crystal; method; shortest Ta-N distance (adsorbate Ta, surface N) [Å]; shortest Ta_ads–Ta_surf distance [Å]; shortest N-Ta distance (adsorbate N, surface Ta) [Å]; length of the longest Ta-N bond within the adsorbed species [Å]; adsorbate C–N bond length [Å]
Ta(N(CH3)2)N adsorbed on N-terminated ε-TaN(10-11); rev-vdW-DF2; 2.00; 2.86; 2.10; 2.00; 1.46